Calculated properties

HSE06 hybrid DFT run on AgLu₁₇Sr₆O₃₂ in Pm finished: formation energy from the elements = -3.36 eV per atom
r2SCANh run on SnSr₃TeS₇ in P6₃ finished: formation energy from the elements = -1.39 eV per atom
r2SCAN meta-GGA run on V₂ScGeB₄ in P3m1 finished: formation energy from the elements = -0.74 eV per atom
r2SCAN meta-GGA run on AuNaSb in P6₃/mmc finished: formation energy from the elements = -0.35 eV per atom
r2SCAN meta-GGA run on Fe₁₁Si₅ in Pm3̄m finished: formation energy from the elements = -0.17 eV per atom
optB88-vdW run on SrGe₂Br₆ in R3 finished: formation energy from the elements = -1.10 eV per atom
r2SCAN+rVV10 run on SnRa₂K₄As₄ in P6₃cm finished: formation energy from the elements = -0.81 eV per atom
DFT (PBE) run on InLi₃F₆ in R3 finished: formation energy from the elements = -2.76 eV per atom
r2SCAN meta-GGA run on Pt₂BaCsAs₂ in P6̄m2 finished: formation energy from the elements = -0.80 eV per atom
r2SCAN meta-GGA run on Ni₂Co₁₅Lu₂ in R3̄m finished: formation energy from the elements = -0.09 eV per atom
DFT (PBE) run on TaLa₂N₃S in P4/nmm finished: formation energy from the elements = -1.62 eV per atom
r2SCAN meta-GGA run on AlGaAs₂ in R3m finished: formation energy from the elements = -0.54 eV per atom
r2SCAN meta-GGA run on OsGaSr₂O₆ in Cmmm finished: formation energy from the elements = -2.28 eV per atom
r2SCAN0 run on ScP3O9 in Cc finished: formation energy from the elements = -2.77 eV per atom
r2SCAN meta-GGA run on CaSO₄ in Fmm2 finished: formation energy from the elements = -2.39 eV per atom; vs observed: CaSO4 (Cmcm): formation enthalpy = -1432.7 kJ/mol (298 K)
DFT (PBEsol) run on LaGe2 in P-3m1 finished: formation energy from the elements = -0.70 eV per atom